formula, space group, case, functional, result
Zr3TiMo4Ge4, Pm, -, PBEsol, electronic density of states near the Fermi level (within about 0.4 eV) 0.506 states/eV per atom; mixing energy relative to ZrMoGe and TiMoGe in the Pnma structure 8.860 meV per atom
(11-20)-oriented VMoN2 surface, P-6m2, 8.4 Å film, HSE06, vacuum work function 4.62 eV